Simulation summary

a Si dangling bond (backed by two Si and one O) near the interface of SiO2 on Si0.75Ge0.25(001) strained to Si, 0.7 Å into the Si0.75Ge0.25 from interface 2, total charge +1, reaction: Si-H → H in one of that atom's back bonds / HSE06 (remark: one path at one site in one model; the end is hardly a minimum; this method missed its lab check) / relative energy of the final state, referenced to the neutral passivated site and a Si0.75Ge0.25 VBM hole 1.95 eV